hybrid DFT (HSE06) gives the (001) surface of PtPd₂Cu [Cmcm] (7.6 Å film) (remark: doubtful) an electronic density of states near the Fermi level (within about 0.2 eV) of 0.776 states/eV per atom.
TM predicts that the (100) surface of SrMgHfPt₂ [I-4m2] (4.3 Å film) has a work function φ of 3.09 eV.